DFT results

HSE06 on r2SCAN+rVV10 geometries run on vacuum-separated HfO2 (001) slab containing 8 cation planes and constructed from the tetragonal structure (space group P42/nmc), orientation given for a 3.6 × 3.6 × 5.2 Å bulk cell, each surface carrying 2 adsorbed H2O per 25 Å² (remark: not checked against measurements; it may have no barrier to the lower form; sensitive to the arrangement of H; only metastable) finished: magnitude of the difference between its faces' vacuum levels = 0.00 eV, change in ionisation energy from the bare film (from the bulk band edge, mean of both faces) = -1.63 eV
optB88-vdW//rev-vdW-DF2 run on H-transfer step from adsorbed CH3C(CH2)N to the Ni(111) surface, CH3C(CH2)N* → CH3C(CH)N* + H* (remark: the same calculation in rev-vdW-DF2 missed its lab check) finished: activation barrier from the adsorbed reactant = 0.65 eV
r2SCAN on HSE06 geometries run on 3C-silicon carbide (#216), H_i–Va_Si center, 3C polytype, charge -1, spin 1, about C3v symmetry, nucleus: C with 4 Si at 1.87 to 1.91 Å, 2.97 Å from the atom with the most spin, mean of 3 alike (remark: in a test radical the isotropic part was over 25% off the all-electron value) finished: isotropic ¹³C hyperfine coupling a = 6.01 MHz, axial ¹³C hyperfine coupling b (A∥ = a + 2b) = 1.47 MHz
LAK on r2SCAN geometries run on low-density amorphous structure of InGaZnO4 at 5.24 grams per cubic centimetre, O atom (bonded to 1 In and 2 Ga at 1.87 to 2.23 Å), quenched, defect-free, sample ID 1 (remark: such values missed their lab check; a learned potential made the glass) finished: quadrupole coupling C_Q of ¹⁷O = 5.18 MHz
r2SCAN-D4//ωB97X-D3(BJ) run on gas-phase dissociative ionization e⁻ + ZnMe(SH) → ZnMe⁺ + SH + 2 e⁻ (remark: not checked against measurements) finished: thermochemical threshold energy at 0 K = 11.09 eV
DFT-r2SCAN run on Zr atom occupying an Ta site in amorphous Ru50Ta50, averaged over sites (remark: a learned potential made the glass) finished: Bader charge of Zr = 1.43 e, Bader volume of Zr = 13.2 Å³, magnetic moment of Zr = 0.0 μB, distance from Zr to its nearest atom = 2.67 Å
rev-vdW-DF2 run on MoH(NH2)Cp2 adsorbed on Mo/N-terminated β-Mo2N(001) (remark: this method missed its lab check; some starts fell apart, so it may be short-lived) finished: formation energy (against Mo(s), CH4(g), NH3(g) and H2(g)) = 7.60 eV
PBE0-D3(BJ)//ωB97X-D3(BJ) run on gas-phase electron-impact dissociative ionization CHF2O + e⁻ → O⁺ + CHF2 + 2e⁻, parent molecule: difluoromethoxy radical (remark: not checked against measurements) finished: thermochemical threshold energy at 0 K = 18.09 eV
r2SCAN on r2SCAN+rVV10 geometries run on α-cristobalite SiO2(101) with OSiMe3 and OH coverages of 2.4 and 2.4 nm⁻², reacted CF2 (turned into CHF2 (with H from the slab, on C)), θ = 0.61 nm⁻² (remark: one of several forms of this termination; other products may be lower) finished: shift of the vacuum level by the adsorbate (relative to the adsorbate-free surface) = -0.17 eV
PBEsol on HSE06 geometries run on Si (silicon), point defect Ru_i, charge -1, spin 1/2, about D2d symmetry, nucleus: Si with 4 Si at 2.35 to 2.38 Å and 1 Ru at 2.68 Å, 2.68 Å from the atom with the most spin, mean of 2 alike finished: net spin on the atom (in its Voronoi cell) = 0.004 electrons
DFT-r2SCAN run on amorphous In-Ga-Zn oxide (In:Ga:Zn = 1:3:6), O atom (bonded to 2 Ga and 1 Zn; 3.03 Å from the defect) at interstitial H (charge -1; as H on metal; nearest metals Zn at 1.7 Å, In at 1.9 Å, Zn at 2.8 Å, Zn at 2.9 Å and Zn at 3.2 Å) (remark: such values missed their lab check; a learned potential made the glass; usually not the lowest form at this charge) finished: quadrupole coupling C_Q of ¹⁷O = 3.96 MHz, field-gradient asymmetry η = 0.72
r2SCAN+rVV10 run on bare α-Al2O3(0001), C atom (in C9H24HfN3; bonded to 3 H and N; one of 3 alike) of the adsorbed product of the step Hf(NEtMe)4 → Hf(NEtMe)3* + NEtMe*, coverage 0.73 per nm² (remark: the product may have lower forms) finished: shortest bond length C-H = 1.09 Å, longest bond length C-H = 1.10 Å, bond length C-N = 1.48 Å, height above the adsorbate-free surface's top heavy atom = 2.9 Å
DFT-PBEsol run on rutile-phase TiO2 containing 1 Zn in place of Ti and 1 vacant O site per 16 formula units, T = 0 K, single domain, strain fixed at the zero-stress geometry, most favorable configuration found, SG Cm, ideal rutile cell axes, a ≤ b (remark: the same calculation in r2SCAN+rVV10 missed its lab check; the cell is polar, so this may be a frozen ferroelectric's response; undoped rutile TiO2 comes out much too soft) finished: lowest principal static permittivity = 128, middle principal static permittivity = 152, highest principal static permittivity = 365
r2SCAN-D4/SMD//B3LYP-D4 run on HF-induced Ge–H bond breaking in the SiGe model cluster GeH(SiH3)(OH)–H in water, 3 added explicit waters, c(etchant) = 1 mol/L, along the associative path (remark: this method missed its lab check; ωB97M-V's barriers for Ge and SiGe are far above those from measured etch rates) finished: Gibbs energy barrier at 25 °C (largest rise from the reactants or any minimum reached first) = 105.4 kJ/mol, log10 of the Eyring rate per bond in s⁻¹ (25 °C, 1 mol/L of etchant) = -5.7
vdW-DF2 run on PhSH adsorbed on Ru(0001), with a quarter layer of O in hcp hollows (2×2), non-dissociative adsorption, θ = 0.99 nm⁻² (remark: not checked against measurements; at best metastable, as a reacted form is lower in r2SCAN+rVV10) finished: adsorption energy (negative if bound) = -1.17 eV
B3LYP-D4/C-PCM with no outer waters run on aqueous [Au(CH4N2S)(H2O)]⁺, linear, singlet, ligand bound by 1 S; ligand, in any protonation state: thiourea finished: highest harmonic wavenumber = 3787 cm-1
LC-ωPBE-D3(BJ)/SMD//B3LYP-D4 run on reaction of the HF2⁻ anion with Si(GeH3)F2–GeH3 (model compound for SiGe) that cleaves the Si–Ge linkage in water, 3 added explicit waters, c(etchant) = 1 mol/L, along the associative path (remark: this method missed its lab check; in ωB97M-V/SMD it lies below a neighboring minimum, so is no barrier from that side) finished: Gibbs energy of the first transition state relative to the separated reactants (Si-F forms, 25 °C) = 24.2 kJ/mol
PBE0-D3(BJ)//ωB97X-D3(BJ) run on the gas-phase dissociative ionization e⁻ + SiH3(iPr-amd) → SiH2(iPr-amd)⁺ + H + 2 e⁻, iPr-amd: N,N'-diisopropylacetamidinato (remark: not checked against measurements) finished: thermochemical threshold energy at 0 K = 7.79 eV
PBE0-D3(BJ)/SMD//B3LYP-D4 run on the aqueous cleavage of the Ge-Ge bond of GeH2F-GeH3 (a cluster model of germanium) by OH⁻, 3 further explicit waters, etchant at 1 mol/L, associative path (remark: this method missed its lab check) finished: Gibbs energy of the reactant complex relative to the separated reactants (25 °C) = 34.7 kJ/mol, Gibbs energy of the first intermediate relative to the separated reactants (adduct, 25 °C) = 1.1 kJ/mol, Gibbs energy of the second intermediate relative to the separated reactants (with the bond broken and a new group on the center, 25 °C) = 61.2 kJ/mol, Gibbs energy of the third transition state relative to the separated reactants (H transfer, 25 °C) = 75.5 kJ/mol, Gibbs energy of the product complex relative to the separated reactants (25 °C) = 4.8 kJ/mol
binary-encounter-Bethe (BEB) theory on Hartree-Fock orbitals with an ωB97M-V threshold run on gaseous LaH(NHMe)2, name: hydridobis(methylamido)lanthanum (remark: not checked against measurements; Hartree-Fock's electronic state may differ from DFT's) finished: total electron-impact ionization cross section at 70 eV = 17.0 Å², total electron-impact ionization cross section at 100 eV = 16.4 Å², total electron-impact ionization cross section at 200 eV = 12.8 Å², total electron-impact ionization cross section at 500 eV = 7.42 Å², total electron-impact ionization cross section at 1000 eV = 4.47 Å²
DFT-HSE06 run on Si dangling bond back-bonded to two N and one O near the Si2N2O/Si(001) interface, 3.4 Å into the amorphous Si2N2O from interface 2, total charge 0, reaction: Si-H + HF → Si-F + H2 (remark: one path at one site in one model; the reactants have a lower arrangement; not checked against measurements) finished: energy of the initial state relative to the neutral passivated site alone and HF in the gas = 0.31 eV
DFT-r2SCAN run on amorphous 2:2:1 indium-gallium-zinc oxide, In atom (bonded to 6 O; 2.81 Å from the defect) at interstitial H (charge +1; as a hydroxyl; nearest metals Ga at 2.5 Å, Zn at 2.6 Å, In at 2.8 Å, In at 2.8 Å and In at 3.0 Å) (remark: such values missed their lab check, which had only other elements; a learned potential made the glass) finished: quadrupole coupling C_Q of ¹¹⁵In = -268 MHz, field-gradient asymmetry η = 0.74
transition-state theory on rev-vdW-DF2//r2SCAN+rVV10 run on pristine Mo(110), reaction MoCp2H2 → C10H11Mo* + H* (by C-H scission; MoCp2H2 = bis(cyclopentadienyl)dihydridomolybdenum) at a full inhibitor layer of bis(dimethylamino)dimethylsilane (bound by SiMe2(NMe2)2 → SiC6H17N2* + ½ H2; 2.0 per nm²), 1.54 nm² surface unit cell, gas-phase pressure of 10 Pa (remark: not checked against measurements; from a constrained structure, not a true saddle; the inhibitors move aside, over an unknown barrier; the top may be a constrained point on the way into the layer; with estimated vibrations) finished: log10 of the net rate per site in s⁻¹, ignoring competing reactions (150 °C) = -11.9, log10 of the net rate per site in s⁻¹, ignoring competing reactions (250 °C) = -9.8, log10 of the net rate per site in s⁻¹, ignoring competing reactions (350 °C) = -8.4
DFT-r2SCAN run on the Σ15 (5-12)[11-2] symmetric tilt grain boundary in fcc Ag (remark: this method missed its lab check) finished: grain boundary energy = 0.542 J/m², excess volume per area = 0.35 Å